DFT results

(110)-oriented SrTiO$_{3}$/BaTiO$_{3}$ perovskite superlattice, period of 3 + 1 cation planes, relaxed to zero stress, Pm; DD-PBE0 on r2SCAN+rVV10 geometries (remark: not checked against measurements); calculated E$_{gap}$ 3.4 eV